Calculated properties

1. one O2 molecule on free-standing graphene with a divacancy, dissociatively chemisorbed: r2SCAN+rVV10 (remark: bonds of the sheet break open; one such state, which may not be the lowest) center-of-mass distance from the midplane of the sheet 0.00 Å, in-plane separation between the molecular center of mass (COM) and the center of the defect 0.00 Å, Bader charge of the molecule's atoms together -2.27 e, shortest O(molecule)–C(sheet) distance 1.38 Å, O-O distance between the molecule's formerly bonded atoms 2.268 Å, greatest distance by which a membrane atom is displaced 0.44 Å